At the r2SCAN+rVV10 level, TlIBr2 (R-3m) shows an occupied Br 4p band center relative to the valence band maximum of -2.18 eV. According to r2SCAN+rVV10, monoclinic At5BrTl6 (C2/m, no. 12) has an occupied Br 4p band center relative to the valence band maximum of -2.37 eV. At the r2SCAN+rVV10 level, monoclinic AsGa3Se3 (Cm, no. 8) shows an occupied As 4p band center relative to the valence band maximum of -3.45 eV, a n(Se 4p) per atom summed over filled states of 4.4 and an occupied Se 4p band center relative to the valence band maximum of -3.20 eV. According to r2SCAN+rVV10, monoclinic GeNa3Te3 (P21/c, no. 14) has an occupied Te 5p band center relative to the valence band maximum of -1.38 eV. According to r2SCAN+rVV10, CsPbHgCl5 (C2/c) has an occupied Hg 5d band center relative to the valence band maximum of -5.80 eV, a n(Cl 3p) per atom summed over filled states of 5.6 and an occupied Cl 3p band center relative to the valence band maximum of -1.91 eV. According to r2SCAN+rVV10, rhombohedral Cs3LiPa3Se8 (R-3m, no. 166) has an occupied Se 4p band center relative to the valence band maximum of -2.96 eV. At the r2SCAN+rVV10 level, monoclinic PaRb3Se6Sr2 (C2/m, no. 12) shows an occupied Se 4p band center relative to the valence band maximum of -1.01 eV. At the r2SCAN+rVV10 level, Tl4HgI6 (P4/mnc) shows an occupied I 5p band center relative to the valence band maximum of -1.57 eV.